Calculated properties

## Se₂S (space group C2), temperature: 600, bands: hse06, carriers: holes, doping: 19
r²SCAN's bands fitted to HSE06's (with spin-orbit coupling) results
E_CBM − E_VBM of the bands used (HSE06+SOC): 2.32 eV

## CuCl₂ (copper(II) chloride) (space group Pbam)
HSE06 hybrid DFT results
calculated lowest direct bandgap: 2.61 eV

## C54 titanium disilicide (space group Fddd), spin-orbit: if heavy
isotropic Eliashberg theory in r²SCAN results
Tc from the isotropic Eliashberg equations using r2SCAN with any SOC correction applied: 0.0 K

## Nd₄Cd₁₅S₂₁ (space group P31m)
r2SCAN meta-GGA results
formation energy: -1.16 eV per atom

## CaTa2O6 (space group P-31m)
r²SCANh results
magnetic moment: 0.00 μB per atom

## Ag₃TaTe₄ (110) (space group P4̄3m)
r²SCAN+rVV10 results
surface energy σ: 0.51 J/m²

## Mg2Sc3SbS8 (space group R-3m)
HSE06 hybrid DFT results
calculated bandgap: 1.57 eV

## Zr₃SeS₅ (space group Pnma)
r²SCAN+rVV10 results
formation energy: -1.74 eV per atom

## NaAu₃Ga₄S₈ (space group P2)
r²SCANh results
ε∞: 5.75
min. optical phonon freq. (Γ point): 24 1/cm
highest zone-centre vibrational frequency including the LO shift: 403 1/cm

## Li₂Ge₂TeSe₂ (space group R3̄m)
HSE06 hybrid DFT results
calculated bandgap: 1.52 eV

## NbMoO₅ (space group Cm)
r²SCAN+U results
V/N: 13.9 Å³ per atom

## CuScO₂ (copper scandium oxide) (space group R3̄m), temperature: 300
Boltzmann equation in PET-MAD, on a structure that the potential relaxed and DFT didn't results
MLIP-BTE ⟨κ_lat⟩ at 300 K: 23.93 W/(m·K)
κph at 300 K along the most thermally conductive direction, from the BTE using a machine learning potential (MLP): 34.81 W/(m·K)
MLIP-BTE phonon thermal conductivity at 300 K, minimised over all directions: 18.49 W/(m·K)
κL,max/κL,min at 300 K (MLIP, BTE): 1.88
average isotopically pure lattice thermal conductivity at 300 K (BTE, machine-learning potential): 24.37 W/(m·K)
average phonon linewidth-to-frequency ratio at 300 K from the Boltzmann transport equation with a machine-learned interatomic potential: 1.38 %

## BeSnSiO₅ (space group P2₁/m)
r2SCAN meta-GGA results
V/N: 11.7 Å³ per atom

## GaGe2Si2As (space group P212121)
r²SCANh results
total (electronic + ionic) dielectric constant: 11.9

## Ag3Cr7O12 (space group P63/mcm)
r²SCAN+U results
D_calc: 5.96 g/cc
E_compound − E_competing phases: 53 meV/atom

## Sr₆NiIn₂ (space group P6̄2m), wavelength: 633, thickness: 10
DFT (PBEsol) results
⟨σ_abs⟩/V over the 400–700 nm band for a small sphere in H₂O: 33.5 μm² per μm³
⟨σ_abs⟩/V over the 700–1350 nm band for a small sphere in H₂O: 6.9 μm² per μm³
⟨ε2^inter⟩ (λ = 800–2500 nm): 33.2

## CaAg₄Au (space group F4̄3m)
r2SCAN meta-GGA results
width of the energy window where the principal components of Re ε differ in sign: 0.00 eV
C* value in CIELAB colour space: 9
CIELAB lightness: 86
red–green coordinate a*: 1
CIE b*: 9
lowest plasma energy Ep over electric-field directions: 5.47 eV

## NaNbTe₂ (space group P6₃/mmc)
r²SCAN+rVV10 results
D_calc: 6.15 g/cc
cohesive energy Ec: 3.99 eV per atom

## Rb₂LiTaO₄ (space group Cmc2₁)
r²SCANh results
magnetic moment: 0.00 μB per atom

## HoAuS2 (space group R-3m)
r²SCAN+rVV10 results
formation energy: -1.47 eV per atom

## MgBe₃Te₄ (space group I4̄2m)
r2SCAN meta-GGA results
V/N: 25.2 Å³ per atom

## PaTcSn (space group P6̄2m)
r2SCAN meta-GGA results
magnetic moment: 0.10 μB per atom

## BaLa3LuSi3O13 (space group P63), temperature: 300
HSE06 hybrid DFT results
phonon thermal conductivity κph at 300 K in the best heat-conducting direction, calculated with HSE06: 2.35 W/(m·K)
average isotopically pure lattice thermal conductivity at 300 K (BTE, HSE06): 2.21 W/(m·K)
HSE06-BTE ratio of four-phonon to total scattering for heat-conducting modes at T = 300 K: 9.3 %
Λ50 at 300 K (phonon BTE, HSE06): 37.5 nm
lattice thermal conductivity along the a axis at 300 K from the Boltzmann transport equation with HSE06: 2.13 W/(m·K)
lattice thermal conductivity along the b axis at 300 K from the Boltzmann transport equation with HSE06: 2.13 W/(m·K)

## cubic titanium carbide
r2SCAN meta-GGA results
r2SCAN electron-phonon resistivity at 300 K in the lowest-resistivity direction: 11.70 uOhm cm
ρ_max/ρ_min over crystal directions in r2SCAN: 1.00
phonon-limited resistivity at 77 K from the Ziman formula (r2SCAN): 0.40 uOhm cm
temperature coefficient of the phonon-limited resistivity at 300 K in r2SCAN: 0.557 % per K
electron transport lifetime τtr at 300 K (Drude model, r2SCAN): 28.7 fs
plasma energy ħω_p (r2SCAN): 3.82 eV

## MgHg₂ (space group P4/nmm)
r2SCAN meta-GGA results
magnetic moment: 0.00 μB per atom

## ZnBeGe₂N₄ (space group I4̄)
HSE06 hybrid DFT results
calculated bandgap: 3.83 eV

## Gd₄MgRu (space group F4̄3m)
r2SCAN meta-GGA results
formation energy: -0.20 eV per atom

## Rb2MgGeTe4 (space group C2/c)
r²SCAN+rVV10 results
D_calc: 4.19 g/cc
E_compound − E_competing phases: 36 meV/atom
cohesive energy Ec: 3.02 eV per atom

## Pb₄HfS₆ (space group R3̄c)
r²SCAN+rVV10 results
D_calc: 7.36 g/cc
E_compound − E_competing phases: 84 meV/atom
cohesive energy Ec: 4.32 eV per atom

## Sn₂Ta₂O₇ (space group P1), non-spin-polarized
r2SCAN meta-GGA results
D_calc: 7.71 g/cc
cohesive energy Ec: 6.26 eV per atom
measured: Sn2Ta2O7 (sukulaite, Fd-3m): density 8.33 g/cm³ (synthetic)

## Cs₃Rb₆Tl₃Re₁₂Te₂₉Se (space group R3)
HSE06 hybrid DFT results
calculated lowest direct bandgap: 1.65 eV

## Heusler ScCo₂Sn
r2SCAN meta-GGA results
shear elastic modulus: 87 GPa
Young modulus: 213 GPa